DFT results

compound	symmetry	case	functional	surface energy [J/m2]
Sc6SiSe5	C2/m	(010) surface, 11.5 Å film	GGA-PBEsol	0.93
RuIr	P-6m2, hexagonal	(11-20) surface plane, thickness t = 5.4 Å	SevenNet-0 (machine-learned potential)	2.53
Cs2TaF2Br4	C2/m, monoclinic	(110) surface plane, thickness t = 18.3 Å	SevenNet-0 (machine-learned potential)	0.03
ordered In0.5Al0.5Te	R3m, rhombohedral	(11-20) surface plane, thickness t = 8.1 Å	r²SCAN	0.03